Simulation summary

Ag₂CuSiSSe₃ [Cm] | DFT-r2SCAN | mean distance from the Cu site to its 4 nearest neighbours 2.385 Å
BeZnCdS2Se [P21] | DFT-r2SCAN | density 4.521 g/cm³ | mean distance to the nearest neighbour 2.247 Å | lattice constant a 6.655 Å | lattice constant b 6.218 Å | lattice constant c 6.717 Å | β of the conventional cell 119.3 °
MgSe [P4₂/mnm], +0.8% biaxial strain parallel to (100) | GAM | calculated smallest direct gap 2.441 eV [measured: unstrained MgSe (zinc blende, F-43m): band gap = 4.05 eV (300 K)]
MgTe [R-3m], -1% uniaxial strain along [11-20] | r2SCAN+rVV10 | energy relative to the unstrained cell 0.372 meV/atom | uniaxial stress, positive in tension -0.360 GPa
Ir₄Ni₂AlIn₅ [I4/mmm] | HSEsol (remark: without LO-TO splitting) | top optical phonon 288 cm⁻¹
Cu₃Sn [P6₃/mmc], (112̄0)-plane biaxial strain: +3%, cell clamped out of plane | DFT-HSE06 | lowest optical phonon at the zone centre (negative if imaginary) 80.56 cm⁻¹
InBiO₄ [Cmmm] | DFT (LDA) (remark: without LO-TO splitting) | top optical phonon 658 cm⁻¹
chalcopyrite CdSnAs₂, -1% biaxial strain parallel to (100) | DFT-r2SCAN (remark: without LO-TO splitting) | top optical phonon 229 cm⁻¹
La4Y2O9 [P-3m1] | DFT-r2SCAN | energy of formation -3.7 eV per atom
VPd₇ [I4/mmm], ε_[110] = -1%, uniaxial | DFT-r2SCAN | lowest optical phonon at the zone centre (negative if imaginary) 102.9 cm⁻¹
SrPdRuGe₂ [I4̄m2] | DFT-PBEsol | resistivity at 300 K 17 μΩ cm
WP₄ [C2/c] | DFT-HSE06 | calculated band gap 0.0 eV